Computed values

Crystal & System & Functional & Remark & Transition level below conduction band (+1/-1) [eV] \\
\hline
F_O in low-density a-InGaZnO$_4$ (5.24 g/cm³) & on a threefold-coordinated O site with Ga (1.86, 1.88 Å) and Zn (2.04 Å) neighbors in the pristine host & r2SCAN & a learned potential made the glass; not checked against measurements; one site in one model; in a larger cell the conduction band may take its electrons & -0.89 \\